Calculated properties

ZrTi2TaSi8 in C222, No. 21; WC (remark: doubtful: it includes the strain energy of another functional's geometry); formation energy per atom: -0.60 eV atom⁻¹
AuAg2In3 in Amm2; DFT-LDA; mean atomic volume: 19.3 Å³ per atom